With DFT (LDA), we obtain for the (100) surface of MgZnO2 [Pmmn] (4.5 Å film) (remark: doubtful: it includes the strain energy of another functional's geometry) a surface energy of 2.59 J/m2.

Calculations on the Br_Cl defect in Cu2Te2O5Cl2 [P-4] (1 out of 8) with HSEsol (remark: not the ground state) yield a calculated E_gap (HOMO-LUMO) of 2.908 eV, a total spin moment per cell of 8 μB and a maximum atom-resolved spin moment of 0.724 μB.

With HISS+SOC, we obtain for Ga3Al2PSb4(11-20) surface [R3m] (film 8.5 angstroms in thickness) (remark: doubtful: this k-mesh is coarse for a metal) an ionisation energy of 5.36 eV.

With DFT-PBEsol, we obtain for HfGe(1 1 0) surface [Cmcm] (film 10.4 angstroms in thickness) an electron work function of 3.11 eV.

Calculations on a (0 1 0)-oriented surface of copper metagermanate (CuGeO3) [P21/c] (film 13.5 angstroms in thickness) with DFT-PBEsol (remark: doubtful: two programs disagree under PBEsol) yield a net magnetization of 0.20 μB/atom.

With HSE06+D3, we obtain for a nanosheet of ordered GaTe0.5S0.5 [C2/m] (layer count 2) an ionisation energy of 5.70 eV.

Calculations on Mg3Pd4Al2(11-20) surface [P-3m1] (film 8.7 angstroms in thickness) with r2SCAN+rVV10 (remark: doubtful: it includes the strain energy of another functional's geometry) yield a surface energy of 1.44 J/m2.

Calculations on K2RuCl4Br2(1 0 0) surface [I4/mmm] (film 10.4 angstroms in thickness) with DFT-r2SCAN yield a maximum atom-resolved spin moment of 1.463 μB.

Calculations on the F_O defect (next to 1 Nb) in Mg3Nb2O8 [C2/m] (1 out of 16) with DFT-PBEsol yield a length of lattice vector a of 10.37 angstrom, a b-axis lattice constant of 6.133 angstrom, a c-axis length of 5.220 angstrom, an average nearest-neighbor distance at the doped site of 2.100 angstrom and an atomic volume change ΔΩ/Ω0 of 0.425 %.

With OFR2, we obtain for Ta6MnFeIr8 [Immm] a net magnetization of 0.22 μB/atom.

With DFT-HSE06, we obtain for Mg2PdBi(1 1 0) surface [P4/mmm] (film 4.6 angstroms in thickness) an electron work function of 3.82 eV.

Calculations on Sc2Pt3Sn [P-3m1] with DFT-PBEsol yield a bulk elastic modulus of 151 GPa.

With BEEF-vdW, we obtain for the (010) surface of Pt6Ge3Si [Amm2] (7.0 Å film) (remark: doubtful: it includes the strain energy of another functional's geometry) a surface energy of 1.08 J/m2.

Calculations on the Mo_Hf⁰ defect in HfMoFe4 [F-43m] (24-atom host supercell) with DFT-HSE06 yield a density of states within about 0.4 eV of the Fermi energy of 0.413 states/eV per atom, a spin polarization ratio near the Fermi energy of 39.98 %, a total spin moment per cell of 42.09 μB and a maximum atom-resolved spin moment of 2.869 μB.

With DFT (LDA), we obtain for ordered Sc0.375Ga0.625N [I-4m2] a V/N of 12.1 Å³ per atom.

Calculations on a (100) film of Ta8Pd (about 10 Å thick, with V for the outermost Ta) with DFT-HSE06 yield a density of states within about 0.2 eV of the Fermi energy of 0.717 states/eV per atom, a spin polarization ratio near the Fermi energy of 2.58 % and a maximum atom-resolved spin moment of 2.390 μB.